With DFT (r2SCAN), we obtain for the (103) surface of Nb4MoMn in P4/mmm (spin polarisation off) an E_vac − EF of 4.51 eV.
With DFT (r2SCAN), we obtain for the (110) surface of Hf2CuSi2 in P4/mbm an E_vac − EF of 3.91 eV.
Calculations on the (100) surface of VZn in P4/mmm with DFT (r2SCAN) yield an E_vac − EF of 4.42 eV.
Calculations on the (310) surface of Sb3Te2S2 in C2/m with r²SCAN+rVV10 yield an E_vac − EF of 4.34 eV.
With DFT (r2SCAN), we obtain for the (111) surface of antiperovskite Co3InN an E_vac − EF of 4.74 eV.
With DFT (r2SCAN), we obtain for the (11-20) surface of Ta4Ru in R-3m an E_vac − EF of 4.66 eV.
Calculations on the (112) surface of HfPtAu in P4/nmm with DFT (r2SCAN) yield an E_vac − EF of 3.81 eV.
With DFT (r2SCAN), we obtain for the (100) surface of Hf4TaN5 in I4/m an E_vac − EF of 2.69 eV.
Calculations on the (01-15) surface of Pr4N3 in R-3m with DFT (PBEsol) yield an E_vac − EF of 2.58 eV.
Calculations on the (001) surface of Ti2NbBi in P4/mmm with DFT (r2SCAN) yield an E_vac − EF of 4.72 eV.
Calculations on the (103) surface of Zr2Zn in I4/mmm with DFT (r2SCAN) yield an E_vac − EF of 4.18 eV.
Calculations on the (011) surface of Hf2Sb3Te in Pnnm with r²SCAN+rVV10 yield an E_vac − EF of 4.65 eV.
With DFT (r2SCAN), we obtain for the (201) surface of BaAu3Cd2 in Cmcm an E_vac − EF of 3.44 eV.
Calculations on the (011) surface of NiPdGe2 in P21/m (spin polarisation off) with DFT (r2SCAN) yield an E_vac − EF of 4.69 eV.
With DFT (r2SCAN), we obtain for the (01-11) surface of Zr6Ti12O in R-3m an E_vac − EF of 3.88 eV.
With DFT (r2SCAN), we obtain for the (201) surface of Cu2Se3 in Pmma an E_vac − EF of 5.35 eV.